First-principles data

Within HSE06, hexagonal Mg3Rh2PdSn3 intermetallic (space group P-62m) is found to have a theoretical band gap of 0.00 eV.

C14 Laves phase TiFe2 was studied in r2SCAN, where its interband ε2 (3 eV) equals 18 and its interband ε2 (5 eV) equals 7.1.